Formula & Theory & Remark & Result \\
\hline
one aluminum atom on an unsupported 1H-MoS2 monolayer with two neighbouring columns of sulfur removed & r2SCAN+rVV10 & not checked against measurements; a trap on the path costs more to leave; leaving the opening costs more & energy barrier for passing through the monolayer from the landing site 0.79 eV \\
the reaction Si3H8* → SiH3SiH2SiH2* + H* on Si-terminated tetragonal MoSi2(112) & harmonic transition-state theory on r2SCAN+rVV10//rev-vdW-DF2 & the same calculation in rev-vdW-DF2 missed its lab check on barriers & log10(k_1/s⁻¹), forward step, T = 200 °C 9.0; log10(k_1/s⁻¹), forward step, T = 300 °C 9.4; log10(k_1/s⁻¹), forward step, T = 400 °C 9.8; log10(k_rev/s⁻¹) at 300 °C, per site at unit coverages -1.3; log10 of the fraction of gas-phase collisions with the surface that lead to reaction at 300 °C -2.7 \\